Crystal & Symmetry & System & Functional & Remark & Result \\
\hline
bare Ru(0001) & - & C atom (in C5H5; bonded to H and 2 C, and to 2 Ru of the surface) of the adsorbed product of the step RuCp2 → Ru(C5H5)* + C5H5*, coverage 0.99 per nm² & r2SCAN+rVV10 & the product may have lower forms & bond length C-H 1.09 Å; bond length C-C 1.45 Å; shortest bond length C-Ru (to the surface) 2.50 Å; longest bond length C-Ru (to the surface) 2.53 Å; height above the adsorbate-free surface's top heavy atom 2.1 Å \\
neutral P atom interacting with a neutral Cd atom in vacuum & - & lowest electronic state found, relative to the separate atoms & scalar-relativistic CCSD(T) & not checked against measurements & interaction energy (2.4 Å apart) 0.135 eV; interaction energy (2.6 Å apart) -0.021 eV \\
Al$_{2}$O$_{3}$ (amorphous, 7.2 surface OH per nm²) & - & surface O atom (bonded to H and Al, and to Ti of the adsorbate; 0.3 Å below the adsorbate-free surface's top heavy atom) beside intact adsorbed TiCl4, coverage 0.90 per nm² & r2SCAN+rVV10 & one small patch, and a learned potential made the glass; the surface is metastable, as it has a lower form & bond length O-H 0.97 Å; bond length O-Al 1.81 Å; bond length O-Ti (to the adsorbate) 2.12 Å \\
amorphous InGaZnO$_{4}$ cooled from the melt at 3 K/ps & - & In atom (bonded to 6 O; 3.36 Å from the defect) at an O vacancy holding two H (charge +2; as one H on metal and a hydroxyl; the missing O was bonded to 2 In and 1 Ga; nearest metals Ga at 1.9 Å, In at 2.0 Å, In at 2.3 Å, Ga at 3.3 Å and Zn at 3.6 Å) & HSE06 on r2SCAN geometries & such values missed their lab check, which had only other elements; a learned potential made the glass & quadrupole coupling C_Q of ¹¹⁵In -350 MHz \\
the 180° domain wall on (21-30) in wurtzite ZnS & - & an IDB* with a kink every 2½ cells, whose step moves those kinks, at -2% biaxial strain across the polar axis & r2SCAN+rVV10 & not checked against measurements; small changes of the gap are unreliable & calculated band gap (of a single domain, on the supercell's k-mesh) 2.77 eV; calculated band gap (with the walls, on the supercell's k-mesh) 2.82 eV; valence band edge relative to a single domain's 0.00 eV; conduction band edge relative to a single domain's 0.05 eV \\
gaseous NbS2 & - & name: niobium disulfide & ωB97M-V//ωB97X-D3(BJ) & - & Nb 4d share of the orbital emptied by vertical ionization 67 %; Nb 5s share of the orbital emptied by vertical ionization 22 %; S 3p share of the orbital emptied by vertical ionization 7 %; root-mean-square radius of the orbital emptied by vertical ionization 1.5 Å \\
polar o-phase (Pca21) Hf$_{0.5}$Zr$_{0.5}$O$_{2}$ (111) layer between two grounded Pt (111) contacts & - & 6 cation planes thick, ordered alloy, fcc Pt strained to fit the film, abrupt single-domain model, polarization counted from cubic fluorite, polarized from bottom to top, with one O vacancy just under cation plane 2 from the bottom (by its place in the cubic fluorite), on a site that is threefold in the bulk, one per 45 Å², neutral cell, planes counted from the interface that the polarization points away from & r2SCAN+rVV10 & not checked against measurements; an electrode reconstructed; the defect is spread over several sites & density of states at the Fermi level in cation plane 1 0.049 per eV per cation; density of states at the Fermi level in cation plane 2 0.0024 per eV per cation; density of states at the Fermi level in cation plane 3 9.9e-05 per eV per cation; density of states at the Fermi level in cation plane 4 0.00016 per eV per cation; density of states at the Fermi level in cation plane 5 0.0029 per eV per cation; density of states at the Fermi level in cation plane 6 0.044 per eV per cation \\
Al & Fm-3m & in shear on (001) along [100], other stresses relaxed & r²SCAN & not checked against measurements; approximate; only a few wavevectors were tested & true stress at the first instability (an elastic one) 5.88 GPa; engineering shear strain at the first instability 17.0 % \\